According to r2SCAN+U, MnOF (Pm) has a N_3d(EF) of Mn in states/(eV·Mn atom) of 0.094, a N_2p(EF) of O in states/(eV·O atom) of 0.058 and a N_2p(EF) of F in states/(eV·F atom) of 0.012. According to DFT-r2SCAN, hexagonal Li1 Pb1 Yb1 (P-6m2, no. 187) has a total magnetic moment per atom of 0.00 μB per atom. According to DFT-r2SCAN, RhPdPtCu (P4mm) has a formation energy from the elements of -0.05 eV atom⁻¹. At the DFT-r2SCAN level, trigonal Al1 O6 Sc1 Te1 (P-31c, no. 163) shows a modulus of the oxygen nuclear quadrupole coupling e²Qq/h of 6.37 MHz and a highest-frequency O NQR line of 1.77 MHz. According to r2SCAN+rVV10, orthorhombic Ba2 Er1 In1 S5 (Cmc21, no. 36) has a NN In–S separation of 2.40 Å, a NN Er–S separation of 2.60 Å and a NN Ba–S separation of 3.14 Å. According to DFT-r2SCAN, Sr2TiSi2O8 (P4bm) has a first-order pressure coefficient of the electronic gap of 25.0 meV/GPa, a calculated band gap volume deformation potential of -2.16 eV, a calculated volume deformation potential of the minimum direct band gap of -2.16 eV and a bulk modulus B of 86.4 GPa. According to DFT-r2SCAN, tetragonal Cu1 Ga3 Nd1 (I4mm, no. 107) has an ε2^inter(3 eV) of 17 and an ε2^inter(5 eV) of 8.2. At the DFT-r2SCAN level, Nb2Pt2InAl (Pm) shows an energy above the convex hull of 21 meV atom⁻¹, an E_coh of 5.71 eV atom⁻¹, a density ρ of 10.29 g/cm³ and a formation energy E_f calculated with spin–orbit coupling (SOC) of -0.682 eV atom⁻¹.